compound; space group; method; result
Zr4W; P-1; HSE06; mean density of states in a window of roughly ±0.4 eV centred on EF 0.924 states/eV per atom
V2Ru2Co3Pt; Fmmm; PBEsol; "mean density of states in a window of roughly ±0.4 eV centred on EF 0.950 states/eV per atom; polycrystalline shear modulus in the Voigt-Reuss-Hill approximation 167.3 GPa; E_Hill 420.5 GPa; maximum phonon frequency at Γ (simulation cell) 296.0 cm⁻¹; mixing enthalpy with respect to P4/mmm VRuPt2 and P4/mmm VRuCo2 10.67 meV/atom; νH 0.257"